DFT results

1. TiRh3 (Pm-3m), Bi substituting for Ti, 25% Bi: HISS DOS within ~0.4 eV of E$_{F}$ 0.429 states/eV per atom
2. Y$_{8}$Sb$_{3}$Te$_{4}$S (R$\bar{3}$m, rhombohedral): MS0 DOS within ~0.4 eV of E$_{F}$ 0.405 states/eV per atom